First-principles data

aqueous-phase Si–Sb bond cleavage of SiF$_3$–SbH$_2$ by the HF$_2$⁻ anion (cluster model of Si doped with Sb) (associative pathway, 3 additional explicit waters, etchant concentration 1 mol/L) was studied in ωB97M-V/SMD//B3LYP-D4 (remark: this method missed its lab check; the vibrations don't confirm a saddle), where its E$_{elec}$(TS3, Si–Sb cleavage) − ΣE_elec(isolated reactants) equals -65.2 kJ mol⁻¹.